{"formula": "monoclinic BaZnIn", "sg": "No. 12", "xc": "TM", "DOS within ~0.2 eV of EF [states/eV per atom]": 0.770}
{"formula": "monoclinic Cs2TaVCl12", "sg": "No. 10", "xc": "DFT-r2SCAN", "remark": "doubtful", "mh* (harmonic average over directions) [m0]": 3.399}
{"formula": "monoclinic ordered InAs0.4Sb0.6", "sg": "No. 8", "xc": "SevenNet-l3i5 (machine-learned potential)", "Debye temperature (elastic) [K]": 174.0}
{"formula": "triclinic SnSi6CGe6", "sg": "No. 1", "case": "neutral vacancy on the Ge sublattice (V_Ge) (site 2 of 6), 28 atoms/cell", "xc": "DFT-HSE06", "DOS within ~0.4 eV of EF [states/eV per atom]": 0.119}
{"formula": "tetragonal Ni8Sb", "sg": "No. 139", "xc": "PBEsol+DMFT", "largest local d moment surviving at long times in the paramagnet [μ_B]": 0.220, "maximum instantaneous local moment of a d shell [μ_B]": 1.022, "quasiparticle mass enhancement factor m*/mb": 1.909}
{"formula": "G-phase MnAl12", "case": "Tl-for-Al substitution (Tl_Al), 8.33% Tl doping", "xc": "DFT-r2SCAN", "DOS within ~0.4 eV of EF [states/eV per atom]": 0.296}
{"formula": "tetragonal Pt12AgZn3", "sg": "No. 123", "xc": "DFT-r2SCAN", "lattice parameter a [Å]": 3.917, "c-axis lattice parameter [Å]": 15.62}
{"formula": "tetragonal Ir5Rh4(100) surface", "sg": "No. 139", "case": "8.1 Å thin film", "xc": "DFT-HSE06", "E_vac − EF [eV]": 4.4}
{"formula": "Mo6C5", "sg": "C2/m", "xc": "SOGGA", "remark": "doubtful: it includes the strain energy of another functional's geometry", "ΔEf [eV atom⁻¹]": 0.0}
{"formula": "rhombohedral Cu6Zn", "sg": "No. 148", "xc": "DFT-PBEsol", "bulk modulus B0 [GPa]": 160}
{"formula": "Ba2Ga2O5", "sg": "C2/m", "xc": "SCAN", "remark": "doubtful", "mh* (harmonic average over directions) [m0]": 1.393}
{"formula": "Cu2ZnGeS2Se2", "sg": "Pmn21", "case": "(010) surface, 13.2 Å film", "xc": "DFT (LDA)", "ionisation energy [eV]": 5.1}
{"formula": "tetragonal La5SnTe4(100) surface", "sg": "No. 87", "case": "10.2 Å thin film", "xc": "HSE03", "E_vac − EF [eV]": 2.8}
{"formula": "tetragonal BaPt2Zn4(100) surface", "sg": "No. 136", "case": "7.9 Å thin film", "xc": "DFT-PBEsol", "surface energy γ [J/m²]": 1.2}
{"formula": "Mg3Pb3P2TeO14", "sg": "P321", "case": "Si substituting for P, 1 in 4", "xc": "TM", "remark": "doubtful: it includes the strain energy of another functional's geometry", "substitution energy [eV]": 1.3}
{"formula": "double perovskite Sr2AlTaO6", "case": "Fe-for-Ta substitution (Fe_Ta), site fraction 1/4", "xc": "HSEsol", "computed largest energy gap near the Fermi level [eV]": 2.350, "computed HOMO-LUMO energy gap ΔEHL [eV]": 2.350, "total magnetic moment per cell [μ_B]": 3, "largest on-site spin moment [μ_B]": 2.697}